Calculations on trigonal Ge₂Si₃Sn [#156] with RPBE (remark: doubtful) yield a density of states within about 0.2 eV of the Fermi level of 0.048 states/eV per atom.